DFT results

Calculations on barium iron titanium nitride (Ba<sub>3</sub>FeTiN<sub>4</sub>) (#12) with r2SCAN yield a formation energy per atom of -1.0 eV per atom.

With r2SCAN, we obtain for intermetallic CaIr<sub>5</sub> (#191) a formation energy per atom of -0.1 eV per atom.